First-principles data

When the reaction Zr-O + H2O → Zr-OH + H-O of one molecule with one Zr-O bond in amorphous ZrO2 (at one 1.96 Å bond picked for a low product, with the attacked Zr bonded to 6 O, and the leaving O to 2 Zr at an angle of 146° to the bond) is calculated with transition-state theory on r2SCAN+rVV10 (remark: not checked against measurements; a learned potential made the glass; other bonds change too; the search is unsure in glasses with a metal; the attacked bond doesn't fully break; no tunnelling or back reaction), the log10 of the rate constant in s⁻¹ from the pre-reaction complex at 400 °C is 9.8, the log10 of the rate in s⁻¹, normalized per bond, at the equilibrium gas loading for 1 bar and 400 °C is 6.7, the log10 of the rate constant in s⁻¹ from the pre-reaction complex at 900 °C is 11.3 and the log10 of the rate in s⁻¹, normalized per bond, at the equilibrium gas loading for 1 bar and 900 °C is 5.9.